| crystal | system | method | remark | result |
|---|---|---|---|---|
| amorphous Al2O3 with 7.2 OH per nm² | reaction TiCl4 → TiCl3* + Cl*, 1.11 nm² cell, gas at 10 Pa | transition-state theory on r²SCAN+rVV10 | this method missed its lab check on sticking probabilities; an unconfirmed saddle; one patch of a glass that a learned potential made; other bonds change too; the saddle may be that of another motion; the slab has a lower form; with estimated vibrations | log10 of the prefactor of the reaction from the adsorbed state in s⁻¹ (250 °C) 12.1; log10 of the rate constant of the reaction from the adsorbed state in s⁻¹ (250 °C) 8.6 |
| clean Ru(0001) surface | reaction [C4H9S]* + MoO2Cl2 → Cl* + [C4H9S]MoO2Cl* at a full inhibitor layer of butanethiol (bound by BuSH → C4H9S* + ½ H2; 5.7 per nm²), lateral cell area 1.57 nm², under 10 Pa of gas | transition-state theory on r²SCAN+rVV10 | not checked against measurements; from a constrained structure, not a true saddle; the top may be a constrained point on the way into the layer; with estimated vibrations | log10 of the prefactor of the reaction from the adsorbed state in s⁻¹ (400 °C) 12.2; log10 of the rate constant of the reaction from the adsorbed state in s⁻¹ (400 °C) -6.7 |
| amorphous Si3N4 with 4.3 NH2 and 4.3 NH per nm² | reaction MeSO3H → O3SMe* + H* (by O-H scission, opening one of the surface's Si-N bonds; MeSO3H = methanesulfonic acid), 1.16 nm² cell, gas at 10 Pa | transition-state theory on r²SCAN+rVV10 | this method missed its lab check on sticking probabilities; a higher saddle may lie on the way; its edge-sharing tetrahedra may be unusually reactive; one patch of a glass that a learned potential made; the slab has a lower form; with estimated vibrations | log10 of the prefactor of the reaction from the adsorbed state in s⁻¹ (250 °C) 12.3; log10 of the rate constant of the reaction from the adsorbed state in s⁻¹ (250 °C) 12.7 |
| amorphous SiO₂ with 4.1×10¹⁴ OH/cm² | reaction O-H* + Ru(acac)2(CO)2 → O-Ru(acac)(CO)2* + Hacac (Ru(acac)2(CO)2 = bis(acetylacetonato)dicarbonylruthenium) at a full inhibitor layer of (dimethylamino)trimethylsilane (bound by SiMe3(NMe2) + H* → SiC3H9* + C2H7N; 2.8 per nm²), lateral cell area 1.45 nm², under 10 Pa of gas | transition-state theory on r²SCAN+rVV10 | not checked against measurements; from a constrained structure, not a true saddle; one patch of a glass that a learned potential made; the slab has a lower form; with estimated vibrations | log10 of the prefactor of the reaction from the adsorbed state in s⁻¹ (250 °C) 10.7; log10 of the rate constant of the reaction from the adsorbed state in s⁻¹ (250 °C) -26.2 |
| clean W(110) surface | reaction MoO2Cl2 → MoO2Cl* + Cl* at a full inhibitor layer of butanal (bound by butanal → C4H7O* + ½ H2; 4.0 per nm²), less one molecule per cell,, lateral cell area 1.48 nm², under 10 Pa of gas | transition-state theory on r²SCAN+rVV10 | not checked against measurements; an unconfirmed saddle; with estimated vibrations | log10 of the prefactor of the reaction from the adsorbed state in s⁻¹ (400 °C) 13.2; log10 of the rate constant of the reaction from the adsorbed state in s⁻¹ (400 °C) 12.5 |
| clean Cu(111) surface | reaction Zr(NMe2)4 → Zr(NMe2)3* + NMe2* (Zr(NMe2)4 = tetrakis(dimethylamido)zirconium) at a full inhibitor layer of acetylacetone (enol) (bound by Hacac → C5H7O2* + ½ H2; 2.7 per nm²), lateral cell area 1.48 nm², under 10 Pa of gas | transition-state theory on r²SCAN+rVV10 | not checked against measurements; a higher saddle may lie on the way; from a constrained structure, not a true saddle; the inhibitors move aside, over an unknown barrier; with estimated vibrations | log10 of the prefactor of the reaction from the adsorbed state in s⁻¹ (250 °C) 9.2; log10 of the rate constant of the reaction from the adsorbed state in s⁻¹ (250 °C) -0.8 |
| Cu₂O(100) with 5.6 bridging OH per 100 Å² (model for the native oxide on copper) | reaction Ru(tmm)(CO)3 → Ru(tmm)(CO)2* + CO (Ru(tmm)(CO)3 = tricarbonyl(trimethylenemethane)ruthenium) at a full inhibitor layer of acetic acid (bound by AcOH + OH* → C2H3O2* + H2O; 5.6 per nm²), lateral cell area 1.43 nm², under 10 Pa of gas | transition-state theory on r²SCAN+rVV10 | not checked against measurements; a surface atom is drawn up, over an unknown barrier; from a constrained structure, not a true saddle; its electronic state is in doubt; with estimated vibrations | log10 of the prefactor of the reaction from the adsorbed state in s⁻¹ (250 °C) 12.4; log10 of the rate constant of the reaction from the adsorbed state in s⁻¹ (250 °C) -24.4 |
| clean C54-TiSi₂(001) | reaction [C5H4N]* + MoO2Cl2 → Cl* + [C5H4N]MoO2Cl* at a full inhibitor layer of pyridine (bound by pyridine → C5H4N* + H*; 3.8 per nm²), lateral cell area 1.57 nm², under 10 Pa of gas | transition-state theory on r²SCAN+rVV10 | not checked against measurements; from a constrained structure, not a true saddle; the adsorbed precursor is ionized, so this holds only at about one per cell; the slab has a lower form; with estimated vibrations | log10 of the prefactor of the reaction from the adsorbed state in s⁻¹ (400 °C) 11.8; log10 of the rate constant of the reaction from the adsorbed state in s⁻¹ (400 °C) 2.6 |
| amorphous HfO₂ with 6.7×10¹⁴ OH/cm² | reaction Hf(NMe2)4 → Hf(NMe2)3* + NMe2* (Hf(NMe2)4 = tetrakis(dimethylamido)hafnium), lateral cell area 1.19 nm², under 10 Pa of gas | transition-state theory on r²SCAN+rVV10 | this method missed its lab check on sticking probabilities; includes a rearrangement of the surface; one patch of a glass that a learned potential made; with estimated vibrations | log10 of the prefactor of the reaction from the adsorbed state in s⁻¹ (250 °C) 12.0; log10 of the rate constant of the reaction from the adsorbed state in s⁻¹ (250 °C) 11.8 |
| amorphous TiO₂ with 4.1×10¹⁴ OH/cm² | reaction O-H* + RuCpEt(CO)2 → O-RuEt(CO)2* + CpH (RuCpEt(CO)2 = dicarbonyl(cyclopentadienyl)(ethyl)ruthenium), lateral cell area 1.46 nm², under 10 Pa of gas | transition-state theory on r²SCAN+rVV10 | this method missed its lab check on sticking probabilities; a higher saddle may lie on the way; one patch of a glass that a learned potential made; with estimated vibrations | log10 of the prefactor of the reaction from the adsorbed state in s⁻¹ (250 °C) 12.6; log10 of the rate constant of the reaction from the adsorbed state in s⁻¹ (250 °C) 1.6 |
| wurtzite CoO(0001) with 5.7 bridging OH per nm² (a model of cobalt's native oxide) | reaction HfCl4 → HfCl4* (between the inhibitors) at a full inhibitor layer of aniline (bound by aniline + OH* → C6H6N* + H2O; 3.6 per nm²), 1.40 nm² cell, gas at 10 Pa | transition-state theory on r²SCAN+rVV10 | not checked against measurements; a lower path may exist; from a constrained structure, not a true saddle; the top may be a constrained point on the way into the layer; with estimated vibrations | log10 of the prefactor of the reaction from the adsorbed state in s⁻¹ (250 °C) 13.5; log10 of the rate constant of the reaction from the adsorbed state in s⁻¹ (250 °C) -4.4 |
| Si(100)-(2×1) with two H per dimer, one on each dimer atom | reaction Si-H* + Ge2H6 → Si-GeH3* + GeH4, lateral cell area 1.18 nm², under 10 Pa of gas | transition-state theory on r²SCAN+rVV10 | this method missed its lab check on sticking probabilities; with estimated vibrations | log10 of the prefactor of the reaction from the adsorbed state in s⁻¹ (250 °C) 12.7; log10 of the rate constant of the reaction from the adsorbed state in s⁻¹ (250 °C) -9.6 |